crystal; symmetry; case; method; enthalpy relative to the Pnma phase [meV per atom]
palladium monosilicide; Fm-3m; under 1.5 GPa pressure; PET-OMat-S (machine-learned potential); 415.8